Simulation summary

Task: estimate the PBEsol ΔSCF on r2SCAN+rVV10 geometries result for a surface O atom (bonded to Si, and to C of the adsorbate; 1.9 Å below the adsorbate-free surface's top heavy atom) beside reacted hexafluorobutadiene (inserted into a surface Si-O bond) on dried a-SiO₂ slab with a free OH coverage of 1.4 nm⁻² and strained Si exposed at the surface (0.69 nm⁻² coverage) (remark: its lab check passed, but had no case like this; one small patch, and a learned potential made the glass; the surface is metastable, as it has a lower form; other products may be lower).
Answer: O 1s XPS binding energy referred to the vacuum level of the surface before adsorption and calibrated to a single measured peak 539.10 eV and XPS chemical shift of O 1s from the substrate component 0.92 eV